{"formula": "AuCuSn₂(010) surface", "sg": "Imm2, no. 44", "case": "thickness t = 10.7 Å", "xc": "MACE-MPA-0 (machine-learned potential)", "E_surf [J m⁻²]": 0.8}